LaMg5Zn2 (space group Immm) by r²SCAN → nearest-neighbour bond length d(Mg–Zn) 2.72 angstrom, nearest-neighbour bond length d(La–Zn) 3.25 angstrom